amorphous InGaZnO4 of low density (5.53 g/cm³), O atom (bonded to 3 In and 1 Zn at 1.98 to 2.27 Å), defect-free, quenched sample 5
functional: LAK on r²SCAN geometries
remark: such values missed their lab check; a learned potential made the glass; the sign means little, as η is near 1
NQCC C_Q for ¹⁷O: 1.85 MHz

amorphous indium gallium zinc oxide with an atomic ratio of In:Ga:Zn = 2:1:1, O atom (neighbours In at 2.08 Å (which has 4 O), In at 2.20 Å (5 O), In at 2.22 Å (5 O), In at 2.23 Å (5 O); 2.3 Å from the defect) at an O vacancy (charge 0; the missing O was bonded to 3 In; nearest metals In at 1.7 Å, In at 1.9 Å, In at 2.3 Å, In at 3.1 Å and Ga at 3.3 Å)
functional: HSE06 on r²SCAN geometries
remark: such values missed their lab check; a learned potential made the glass
NQCC C_Q for ¹⁷O: -2.25 MHz
electric-field-gradient (EFG) asymmetry η: 0.16

amorphous indium gallium zinc oxide with an atomic ratio of In:Ga:Zn = 5:1:6, O atom (bonded to 2 In and 2 Zn at 1.88 to 2.22 Å), defect-free quenched configuration #4
functional: r2SCAN
remark: such values missed their lab check; a learned potential made the glass
NQCC C_Q for ¹⁷O: -2.02 MHz
electric-field-gradient (EFG) asymmetry η: 0.53

amorphous ternary oxide containing indium and gallium in a mole ratio of 1 to 5, O atom (bonded to 3 Ga; 2.58 Å from the defect) at an O vacancy holding one H (charge -1; as H on metal; the missing O was bonded to 3 Ga; nearest metals Ga at 1.8 Å, Ga at 1.9 Å, Ga at 2.2 Å, Ga at 3.3 Å and Ga at 3.9 Å)
functional: HSE06 on r²SCAN geometries
remark: such values missed their lab check; a learned potential made the glass; metals trap two of the electrons, and in HSE06 such forms are almost never as stable as charge +1
NQCC C_Q for ¹⁷O: 6.49 MHz

amorphous indium gallium zinc oxide with an atomic ratio of In:Ga:Zn = 3:1:2, O atom (of a hydroxyl; neighbours Zn at 2.09 Å (which has 4 O), In at 2.20 Å (5 O), In at 2.33 Å (6 O); H at 0.984 Å; 0.98 Å from the defect) at interstitial H (charge -1; as a hydroxyl; nearest metals Zn at 2.3 Å, Zn at 2.5 Å, In at 2.8 Å, In at 2.8 Å and Zn at 2.9 Å)
functional: LAK on r²SCAN geometries
remark: such values missed their lab check; a learned potential made the glass; it may ionize in a larger cell; metals trap two of the electrons, and in HSE06 such forms are almost never as stable as charge +1
NQCC C_Q for ¹⁷O: -5.29 MHz
electric-field-gradient (EFG) asymmetry η: 0.20

amorphous ternary oxide containing indium and zinc in a mole ratio of 1 to 3, O atom (bonded to 2 In and 1 Zn; to 2 In and 2 Zn without the defect; 1.67 Å from the defect) at interstitial H (charge +1; as a hydroxyl; nearest metals Zn at 2.4 Å, Zn at 2.5 Å, Zn at 2.6 Å, In at 2.7 Å and Zn at 2.8 Å)
functional: LAK on r²SCAN geometries
remark: such values missed their lab check; a learned potential made the glass; includes a lasting rearrangement of the glass
NQCC C_Q for ¹⁷O: -2.97 MHz

amorphous indium gallium zinc oxide with an atomic ratio of In:Ga:Zn = 1:3:6, O atom (bonded to 1 Ga and 3 Zn; 3.15 Å from the defect) at interstitial H (charge -1; as a hydroxyl; nearest metals Zn at 2.5 Å, Zn at 2.5 Å, Zn at 2.6 Å, Zn at 2.8 Å and Zn at 3.0 Å)
functional: HSE06 on r²SCAN geometries
remark: such values missed their lab check; a learned potential made the glass; it may ionize in a larger cell; metals trap two of the electrons, and in HSE06 such forms are almost never as stable as charge +1; the sign means little, as η is near 1
NQCC C_Q for ¹⁷O: 2.85 MHz

amorphous In-Ga oxide (In:Ga = 3:1), O atom (bonded to 4 In at 2.11 to 2.29 Å), defect-free, quenched sample 3
functional: LAK on r²SCAN geometries
remark: such values missed their lab check; a learned potential made the glass; the sign means little, as η is near 1
NQCC C_Q for ¹⁷O: -1.04 MHz

amorphous ternary oxide containing gallium and zinc in a mole ratio of 2 to 1, O atom (bonded to 2 Ga and 1 Zn; 3.97 Å from the defect) at interstitial H (charge -1; as H on metal; nearest metals Zn at 1.6 Å, Zn at 1.7 Å, Zn at 2.4 Å, Zn at 2.8 Å and Ga at 3.5 Å)
functional: r2SCAN
remark: such values missed their lab check; a learned potential made the glass; usually not the lowest form at this charge; includes a lasting rearrangement of the glass
NQCC C_Q for ¹⁷O: 5.15 MHz
electric-field-gradient (EFG) asymmetry η: 0.75